Relaxed structures from a DFT study of Si on Hf's site next to interstitial N in HfO2 (P21/c)

They can include metastable forms, forms that only their symmetry keeps from distorting, and reference structures, such as a clean host or a free molecule. Many lattices were held, and may come from another functional. Learned potentials proposed many of the starting structures, and made any amorphous part.

A supercell with the defect (47 Hf, 1 N, 96 O and 1 Si atoms, charge +2, net moment 1 μB), relaxed in HSE06:
145
Lattice="-4.2489 10.3633 -5.2169 4.2489 10.3633 5.2169 11.0918 -5.1816 -5.2374" pbc="T T T"
Hf 7.724 5.414 -8.916
O 6.16 6.518 -7.949
O 6.622 3.854 -7.681
O 6.649 9.026 -7.721
O 8.537 0.945 -7.136
O 8.491 11.234 -7.069
O 3.35 6.078 -7.046
O 8.492 6.064 -7.049
Hf 5.074 4.98 -6.744
Hf 5.073 10.144 -6.748
Hf 7.318 2.391 -6.333
Hf 7.271 7.531 -6.307
Hf 2.176 7.561 -6.322
O -1.446 8.892 -6.117
O 8.995 -1.673 -6.022
O 3.909 3.492 -6.025
O 9.03 3.487 -6.013
O 8.988 8.61 -6.015
O 3.864 8.677 -6.003
O 10.858 -3.834 -5.359
O 5.764 1.27 -5.376
O 10.86 1.264 -5.367
O 0.579 6.445 -5.36
O 0.662 11.652 -5.36
O 5.713 6.44 -5.328
O 10.869 6.408 -5.345
O 5.739 11.614 -5.343
O 0.904 9.102 -5.162
O 6.23 3.937 -5.102
O 6.198 9.09 -5.105
O 11.148 14.431 -5.011
O 8.082 1.7 -4.47
O -2.139 12.031 -4.466
O 8.072 12.037 -4.462
O 2.898 6.913 -4.437
O 8.048 6.87 -4.435
O 2.945 12.071 -4.425
Hf 9.769 -2.365 -4.151
Hf 4.679 2.841 -4.166
Hf -0.456 13.158 -4.159
Hf 9.773 2.818 -4.149
Hf -0.501 7.939 -4.12
Hf 9.761 7.946 -4.141
Hf 4.633 7.987 -4.131
Hf 4.663 13.157 -4.145
Hf 9.737 13.221 -4.13
Hf 6.911 0.219 -3.737
Hf 11.954 0.211 -3.722
Hf 1.764 5.396 -3.706
Hf 6.875 5.398 -3.681
Hf 12.03 5.367 -3.695
Hf 11.973 10.507 -3.674
Hf 1.75 10.573 -3.706
Hf 6.881 10.566 -3.712
Hf 6.861 15.775 -3.708
O 8.593 -0.876 -3.412
O 3.472 4.309 -3.417
O 8.585 4.294 -3.394
O -1.695 9.403 -3.409
O 3.442 9.47 -3.4
O 8.59 9.456 -3.414
O 3.489 14.672 -3.408
O 8.55 14.659 -3.396
O 5.343 1.35 -2.767
O 0.168 6.521 -2.755
O 10.441 11.688 -2.79
O 10.421 1.332 -2.744
O 5.304 6.523 -2.71
O 10.458 6.5 -2.742
O 0.192 11.677 -2.743
O 5.313 11.687 -2.738
O 5.279 16.881 -2.726
O 5.797 -1.318 -2.517
O 10.922 3.846 -2.516
O 0.664 3.854 -2.506
O 5.781 3.855 -2.498
O 0.653 9.011 -2.52
O 5.765 9.031 -2.471
O 10.909 9.03 -2.51
O 0.643 14.195 -2.509
O 5.793 14.206 -2.511
O 2.615 1.034 -1.917
O 7.638 11.249 -1.852
O 7.624 0.888 -1.84
O 2.492 6.066 -1.836
O 7.626 6.068 -1.801
O 12.738 6.053 -1.805
O 2.49 11.216 -1.828
O 2.425 16.229 -1.735
Hf 4.3 -0.069 -1.628
Hf -0.986 15.224 -1.554
Hf -0.89 4.961 -1.527
Hf 4.213 4.971 -1.539
Hf 9.349 4.968 -1.536
Hf -0.897 10.144 -1.53
Hf 4.212 10.148 -1.525
Hf 9.329 10.15 -1.547
Hf 4.262 15.275 -1.513
N 1.725 18.796 -1.461
Hf 1.343 2.395 -1.098
Hf 6.484 2.401 -1.094
Hf 11.552 2.362 -1.098
Hf 1.315 7.558 -1.103
Hf 6.444 7.559 -1.069
Hf 11.554 7.563 -1.085
Hf 1.328 12.717 -1.084
Hf 6.465 12.739 -1.128
Si 1.265 17.138 -1.02
O 3.033 3.513 -0.777
O 8.171 3.477 -0.795
O 13.239 3.459 -0.808
O 3.039 8.638 -0.782
O 8.14 8.663 -0.795
O 3.064 13.777 -0.804
O -0.144 16.716 -0.21
O 4.864 6.422 -0.087
O 9.987 6.45 -0.125
O 4.907 11.629 -0.139
O 0.236 3.944 0.109
O 5.368 3.926 0.104
O 10.473 3.927 0.1
O 0.279 9.093 0.122
O 10.465 9.11 0.089
O 0.224 14.24 0.118
O 5.361 14.288 0.098
O 5.332 9.101 0.193
O 2.051 17.182 0.53
O 7.242 12.087 0.721
O 2.083 6.867 0.78
O 7.181 6.897 0.828
O 12.309 6.893 0.777
O 2.099 12.035 0.796
Hf 3.757 7.927 1.044
Hf 8.902 7.996 1.071
Hf 3.793 13.147 1.079
Hf 6.029 5.358 1.494
Hf 6.071 10.668 1.465
O 2.588 4.283 1.802
O 7.742 9.513 1.798
O 2.604 14.642 1.811
O 2.764 9.466 1.893
O 4.48 11.671 2.487
O 4.571 6.596 2.616
O 5.244 9.198 2.968
Hf 3.321 10.181 3.801
